First-principles data

r2SCAN meta-GGA run on cubic Mg3Sc2Si3O12 in Ia-3d finished: cell volume per atom = 10.4 Å3/atom